Simulation summary

* Sb$_{2}$Tl [P6/mmm], same cell size and shape as TlBi$_{2}$: TPSS density of states N(E) averaged over approximately E$_{F}$ ± 0.2 eV 0.524 states/eV per atom